Computed values

crystal, symmetry, case, theory, remark, result, lab value
triclinic PbSnCd2PAs3, "P1, triclinic", "(001) biaxial strain, ε = +1%", PET-OMat-S (machine-learned potential), -, energy relative to the unstrained structure 1.062 meV atom⁻¹; average in-plane stress (tensile positive) 0.565 GPa, -
tetragonal AuTa4, "I4/m, tetragonal", -, HSE, -, "near-Fermi-level density of states (DOS, window half-width ≈ 0.2 eV) 0.688 states/eV per atom", -
monoclinic Co2W, "C2/m, monoclinic", -, HISS, -, atomic volume 11.6 Å^3/atom, -
Ru6Pt6CuNi3, Fmm2, -, r2SCAN+rVV10, -, "near-Fermi-level density of states (DOS, window half-width ≈ 0.4 eV) 1.254 states/eV per atom", -
rhombohedral SnCaO3, "R-3, rhombohedral", -, r2SCAN+rVV10, -, strong-absorption onset (α = 10 μm⁻¹) 4.745 eV; reflectance (589 nm) 9.979 %; real part of the complex refractive index at 589 nm 1.923; k at 589 nm 0.000; real part of the complex refractive index at 193 nm 2.090; k at 193 nm 0.460, -
trigonal MoTaSi2C4, "P3m1, trigonal", -, MACE-MPA-0 (machine-learned potential), -, elastic stiffness constant C44 54.92 GPa; isotropic Poisson ratio (VRH) 0.319; aggregate compressional wave velocity V_P 6.320 km/s; isotropic aggregate V_S 3.261 km/s; Debye temperature from elastic constants 474.1 K, -
SnS2, R-3m, -, HSE06+D3, -, theoretical direct band gap 2.416 eV, "SnS2 (CdI2 type (C6), P-3m1): smallest direct gap = 2.88 eV (direct transition, optical absorption)"
orthorhombic Li12As2BiP, "Imm2, orthorhombic", "-3.6% [010] uniaxial strain, lateral dimensions fixed", r²SCAN, doubtful, orientationally averaged effective hole mass (harmonic average) 0.465 m0, -
orthorhombic CdCa3O4, "Pmmm, orthorhombic", -, GGA-PBEsol, -, E_f -2.59 eV per atom, -
orthorhombic InCuTe2, "Pmn2_1, orthorhombic", -, B1WC, -, theoretical band gap 0.36 eV, "InCuTe2 (chalcopyrite, I-42d): band gap = 0.95 eV (298 K)"
Ag3TlGa2S6, I-4, -, DFT-LDA, doubtful: the gap is so narrow that the bands may be inverted, electron effective mass m* 0.05 m0, -
Ag2FeCuAs2O8, P-4, -, GGA-PBEsol, -, atomic volume 13.7 Å^3/atom, -
orthorhombic Cd3PdPt2LaCa2, "Amm2, orthorhombic", -, GGA-PBEsol, -, bulk modulus 79 GPa, -
rhombohedral InTlF6, "R-3, rhombohedral", with the lattice vectors of TlGaF6, r²SCAN, -, elastic stiffness constant C33 76.43 GPa; elastic stiffness constant C44 38.24 GPa; isotropic Poisson ratio (VRH) 0.376; aggregate compressional wave velocity V_P 3.717 km/s; isotropic aggregate V_S 1.659 km/s; Debye temperature from elastic constants 235.4 K, -
tetragonal Cu2MoZr5, "I4/mmm, tetragonal", -, EAM (force field), doubtful: it relaxed to a cell whose proportions differ from the given one's by over 8%, G_VRH 36.99 GPa; isotropic Young's modulus in the Voigt–Reuss–Hill (VRH) scheme 101.3 GPa; elastic stiffness constant C11 197.7 GPa; elastic stiffness constant C12 74.03 GPa; elastic stiffness constant C13 125.2 GPa; elastic stiffness constant C33 130.5 GPa, -
ZrRuCoAl, F-43m, on the lattice of ZrRuCoGa, r²SCAN, -, average nearest-neighbor distance 2.661 Å; mean distance between the aluminum site and the 8 closest atoms 2.661 Å, -
rhombohedral MoNbN2, "R-3m, rhombohedral", external pressure of 6 GPa, r²SCAN, -, atomic volume 10.3 Å^3/atom, -
monoclinic PbBa2SrTe4, "P2/m, monoclinic", -, SevenNet-l3i5 (machine-learned potential), -, bulk modulus 29 GPa, -
rhombohedral Al4In3AsSb6, "R3m, rhombohedral", -, r²SCAN, -, atomic volume 31.0 Å^3/atom, -
trigonal Al2In2STe3, "P3m1, trigonal", -, MACE-MPA-0+D3(BJ) (machine-learned potential), -, atomic volume 30.9 Å^3/atom, -
rhombohedral SrPbPBr, "R3m, rhombohedral", "+1.5% [1-100] uniaxial strain, lateral dimensions fixed", vdW-DF-cx, -, orientationally averaged effective hole mass (harmonic average) 0.758 m0, -
rhombohedral Sb2S2Se, "R3m, rhombohedral", -, r2SCAN+D3(BJ), without LO-TO splitting, maximum zone-center phonon frequency (no LO-TO splitting) 272 cm⁻¹, -
rhombohedral MnCaCl6, "R-3, rhombohedral", -, HSE, -, ρ_calc 2.591 g/cc; average nearest-neighbor distance 2.342 Å; length of lattice vector a 6.294 Å; cell parameter along the c axis 17.24 Å; mean distance between the manganese site and the 6 closest atoms 2.277 Å, -
cubic SnCuNi2, "Fm-3m, cubic", +2% strain applied along the [110] axis, HSE, -, "near-Fermi-level density of states (DOS, window half-width ≈ 0.2 eV) 0.377 states/eV per atom; Fermi velocity averaged over the Fermi surface 8.908 10⁵ m/s; energy relative to the unstrained structure 1.174 meV atom⁻¹; uniaxial stress (tension positive) 1.296 GPa", -
tetragonal Ni5Fe, "P4/mmm, tetragonal", "(001) biaxial strain, ε = +1%", EAM (force field), -, atomic volume 10.8 Å^3/atom, -
tetragonal CuPS3, "P4_2/mnm, tetragonal", external pressure of 4 GPa, r²SCAN, -, electron effective mass m* 1.76 m0, -
tetragonal AuNa2K3O2Te, "P-4m2, tetragonal", "(001) biaxial strain, ε = -1%", DFT-LDA, -, theoretical direct band gap 1.601 eV, -
rhombohedral GaAlAu2O4, "R-3m, rhombohedral", with the lattice vectors of Ag2AlGaO4, HSE, -, theoretical band gap 1.29 eV, -
In2Si2O7, P21/m, -0.75% uniaxial strain along [100], GGA-PBEsol, -, energy relative to the unstrained structure 0.311 meV atom⁻¹; uniaxial stress (tension positive) -0.991 GPa, -
Hf2MoCd, P4/mmm, on the lattice of Hf2MoIn, HSE12s, -, theoretical band gap 0.00 eV, -
orthorhombic NiMg3O4, "Cmmm, orthorhombic", -, r²SCAN, -, magnetic moment 0.00 μB per atom, -
ZnGeTe, P3m1, -, rVV10, -, atomic volume 24.7 Å^3/atom, -